DFT results

Au5W (Cmmm, No. 65) was studied in r²SCAN, where its volume equals 17.2 Å³ per atom.
NiCoFe2Mn (Fmm2, No. 42) (uniaxially strained by -1% along [010]) was studied in PET-OMat-S (machine-learned potential), where its energy relative to the unstrained cell equals 0.323 meV/atom and its uniaxial stress, positive in tension equals -0.896 GPa.
Pd10SeS7 (P1) was studied in optB88-vdW, where its density of states within about 0.4 eV of the Fermi level equals 0.447 states/eV per atom.
Pt2PdMn3 (P3m1) was studied in r²SCAN (remark: not the ground state), where its bulk modulus equals 132 GPa.
Within BLYP, NbTiSi4 (C2/m, No. 12) ((001) biaxial strain, ε = -1.5%) is found to have a calculated band gap of 0.00 eV.
W4ZrHf (F-43m, No. 216) was studied in HSE12s+SOC, where its density of states within about 0.2 eV of the Fermi level equals 0.346 states/eV per atom.
TaSnO3 (C2, No. 5) was studied in r²SCAN, where its lattice constant a equals 5.320 Å, its lattice constant b equals 9.185 Å, its lattice constant c equals 7.054 Å, its density equals 6.886 g/cm³, its mean distance to the nearest neighbour equals 2.033 Å and its β of the conventional cell equals 103.4 °.
Ni3Ag (Pmm2) was studied in PET-OMat-S (machine-learned potential), where its formation energy equals 0.24 eV per atom.